First-principles data

CH3C adsorbed on Ir(100), 1.19 nm² surface supercell / rev-vdW-DF2 (remark: at best metastable in rev-vdW-DF2; a forced packing, past saturation) / work function (11.8 per nm²): 2.86 eV / mean Bader charge per adsorbate (11.8 per nm²): -0.30 e